DFT results

Q: What does r2SCAN meta-GGA give for C replacing O (C_{O}) in m-ZrO2 (O sublattice position coordinated by 3 Zr atoms, mean separation 2.09 Å, total spin magnetization 1 μB (charge state +1), 0 μB (charge state 0), metastable state of the 0 defect) (remark: one charge is never the lowest (negative U); the host also self-traps holes; such energies were too low in their lab check)?
A: The vertical transition energy for radiative hole capture, initial charge state 0 is 1.74 eV and the vertical photoionization energy for hole emission from charge state +1 is 3.69 eV.

Q: What does DD-PBE0 on HSE06 geometries give for an Al–B defect pair (Al_{C}–B_{C}) in cubic diamond (C) (charge +1, spin 1/2, about Cs symmetry, nucleus: B with 3 C at 1.53 Å and 1 Al at 1.92 Å, part of the defect, 3.13 Å from the atom with the most spin) (remark: probably depends on the cell's size)?
A: The isotropic hyperfine parameter a for ¹¹B is -3.74 MHz, the A_dip(¹¹B) (A∥ = A_iso + 2A_dip) is 0.85 MHz, the ¹¹B quadrupolar coupling constant CQ is 4.32 MHz and the ∫(ρ↑ − ρ↓) dV over the atom's Voronoi cell is 0.004 electrons.

Q: What does HSE06 hybrid DFT give for vanadium replacing Al in rhombohedral LaAlO3 [No. 167] (minimum-energy configuration at every charge state) (remark: rough, as the host's stress is far from linear; not checked against measurements)?
A: The linear pressure coefficient of ε(+1/0) − E_VBM is 19 meV/GPa and the pressure dependence of the (+1/0) level depth below EC, d(EC − ET)/dP is -28 meV/GPa.

Q: What does HSE06 on r²SCAN geometries give for an O atom (bonded to 4 In; 2.92 Å from the defect) at an O vacancy with one H 4.2 Å away (charge -1; as H on metal; the missing O was bonded to 1 In and 2 Ga; the metals nearest to the vacant site are Zn at 1.7 Å, In at 1.8 Å, In at 2.3 Å, In at 2.4 Å and Ga at 3.5 Å) in amorphous In-Ga-Zn oxide (In:Ga:Zn = 4:1:1) (remark: such values missed their lab check; a learned potential made the glass; metals trap two of the electrons, and in HSE06 such forms are almost never as stable as charge +1)?
A: The ¹⁷O QCC (C_Q) is 2.32 MHz.

Q: What does transition-state theory with Eckart tunneling on ωB97M-V//ωB97X-D3(BJ) give for B(CH3)3 + SiCl(CH3)3 → BCl(CH3)2 + Si(CH3)4 (gas-phase ligand exchange) (remark: not checked against measurements)?
A: The log10 of the high-pressure-limit rate constant (cm³ molecule⁻¹ s⁻¹) at 100 °C is -41.5, the log10 of the high-pressure-limit rate constant (cm³ molecule⁻¹ s⁻¹) at 200 °C is -36.0, the log10 of the high-pressure-limit rate constant (cm³ molecule⁻¹ s⁻¹) at 300 °C is -32.4 and the log10 of the high-pressure-limit rate constant (cm³ molecule⁻¹ s⁻¹) at 400 °C is -29.8.

Q: What does r2SCAN meta-GGA give for the (110) surface of TiSi [No. 62] (Ti atom 1.36 Å below the outermost atom of a 15.9 Å FeB-type slab (b < c < a), relaxed in 1×1, cleaved between planes 0.47 Å apart, Ti-terminated on both faces)?
A: The out-of-plane displacement Δz from the bulk site (positive outward) is -0.05 angstrom, the in-plane displacement from the bulk position is 0.06 angstrom, the Bader charge is 1.24 e and the closest Ti-Si contact is 2.542 angstrom.

Q: What does TASK give for interstitial O near the Si(001)/SiO2 interface (0.4 Å into the Si from interface 1, bonded to 2 Si at charge +2, bonded to 2 Si at charge -2) (remark: one site in one model; one charge is only metastable; includes a wider rearrangement of the stack; its rebonding leaves an atom further out short of a bond; the defect moves or rebonds away from this site; the same calculation in HSE06 missed its lab check)?
A: The 0/-1 CTL with respect to the VBM of Si is 3.13 eV and the 0/-2 CTL with respect to the VBM of Si is 2.15 eV.

Q: What does HSE06 ΔSCF on r²SCAN+rVV10 geometries give for a C atom (bonded to H, N and C; one of 2 alike) of intact adsorbed pyridine on Si0.5Ge0.5(100)-(2×1), with one Cl on each dimer atom (coverage 0.82 per nm²) (remark: one random arrangement of the alloy; a bond of the surface opens; less sure, as electrons probably drifted into a level that the hole pulls down)?
A: The C 1s core ionization energy (relative to the vacuum level of the surface with no adsorbate, calibrated using one experimental peak) is 292.00 eV.